Simulation summary

## organosilicate glass (SiCOH) with CH2 as a quarter of its bridges (modelled as Si32C16O48H32), reaction Si-O + CH3OH → Si-OCH3 + H-O of one molecule with one Si-O bond, at one 1.64 Å bond picked for a low product, with the attacked Si bonded to 3 O and 1 C, and the leaving O to 2 Si at an angle of 135° to the bond
r2SCAN+rVV10 results
remark: the glass is a bond-switching model
zero-point correction to the energy of the molecule beside the bond before it reacts (relative to the free gas and the empty glass): 0.07 eV
zero-point correction to the transition-state energy (relative to the free gas and the empty glass): -0.05 eV
zero-point correction to the reaction energy (from the free gas and the empty glass): 0.05 eV

## non-crystalline HfSiO4, reaction Hf-O + HBr → Hf-Br + H-O of one molecule with one Hf-O bond, for one reaction site picked to give a low-energy transition state, where O joining 1 Si and 1 Hf at 109° is displaced from Hf bonded to 5 O, breaking a 1.99 Å bond
r2SCAN+rVV10 results
remark: a learned potential made the glass
zero-point correction to the energy of the molecule beside the bond before it reacts (relative to the free gas and the empty glass): 0.06 eV

## BPSG oxide with atomic ratios B/Si = 3/14 and P/Si = 2/14 (simulation cell Si28B6P4O75), reaction B-O + H2S → B-SH + H-O of one molecule with one B-O bond, one representative bond, r = 1.35 Å, attacked atom B (neighbors O ×3), leaving atom O (neighbors B ×1, Si ×1, bond angle 142°)
r2SCAN+rVV10 results
remark: the glass is a bond-switching model
zero-point correction to the energy of the molecule beside the bond before it reacts (relative to the free gas and the empty glass): 0.09 eV
zero-point correction to the transition-state energy (relative to the free gas and the empty glass): 0.01 eV
zero-point correction to the reaction energy (from the free gas and the empty glass): 0.15 eV

## amorphous LaAlO3, reaction Al-O + CH3OH → Al-OCH3 + H-O of one molecule with one Al-O bond, at one 1.75 Å bond picked as typical, with the attacked Al bonded to 4 O, and the leaving O to 2 Al and 2 La at angles of 85°, 121° and 126° to the bond
r2SCAN+rVV10 results
remark: a learned potential made the glass; other bonds change too
zero-point correction to the energy of the molecule beside the bond before it reacts (relative to the free gas and the empty glass): 0.14 eV

## a-SiOₓ (x = 1.75, Si40O70 model), reaction Si-Si + HCl → Si-Cl + H-Si of one molecule with one Si-Si bond, one bond selected for low TS energy, r = 2.35 Å, CN(attacked Si) = 3 O + 1 Si, CN(leaving Si) = 3 O + 1 Si, angles to the bond at the leaving atom 105°, 112° and 116°
r2SCAN+rVV10 results
remark: the glass is a bond-switching model
zero-point correction to the energy of the molecule beside the bond before it reacts (relative to the free gas and the empty glass): 0.05 eV
zero-point correction to the reaction energy (from the free gas and the empty glass): 0.12 eV